Calculated properties

We ran r2SCAN on K_i in Al7BN8 (space group Cm) (an ordered alloy) (remark: the guest may have taken a host atom's site; this charge state isn't settled) and found that its closest potassium–nitrogen distance, charge state -1 is 2.38 Å and its closest potassium–nitrogen distance, charge state -3 is 2.36 Å.
We ran r2SCAN on an O atom (neighbours Ga at 1.91 Å (which has 3 O), In at 2.09 Å (6 O), In at 2.10 Å (6 O); 3.18 Å from the defect) at an O vacancy (charge 0; the missing O was bonded to 1 In and 2 Ga; nearest metals Ga at 1.5 Å, Ga at 1.8 Å, In at 2.9 Å, In at 2.9 Å and Zn at 3.2 Å) in amorphous In-Ga-Zn oxide (In:Ga:Zn = 1:2:1) (remark: such values missed their lab check; a learned potential made the glass) and found that its ¹⁷O NMR quadrupolar coupling parameter C_Q is 3.38 MHz and its quadrupolar asymmetry parameter ηQ is 0.10.
When atomic Cl adsorbate on Si-terminated tetragonal WSi2(112) with a preadsorbed CH3 density of 4.8 per nm² (1.24 nm² cell) is calculated with rev-vdW-DF2 (remark: this method missed its lab check on clean surfaces), the surface binding energy of the adsorbate, Eb (negative if bound) is -2.86 eV and the change in adsorption energy relative to the clean surface (positive = weaker binding) is 0.96 eV.
When the etch step *ZnF2 + *O + HF(g) + H2O(g) → *ZnF2-F + *O-H + H2O(g), where F is shared with Zn and Zn (HF splitting its H-F bond over ZnF2 and O, with H2O as the proton's relay) on fluorinated wurtzite ZnO(0001), with 5.6 bridging F per nm² (1.08 nm² cell) is calculated with rev-vdW-DF2//r2SCAN+rVV10 (remark: not checked against measurements; a higher saddle may lie on the way; other bonds change too; the barrier may be largely the molecule's release from another site; the polar slab has an unscreened field), the overall barrier including desorption (largest rise from any state to a later one) is 1.33 eV.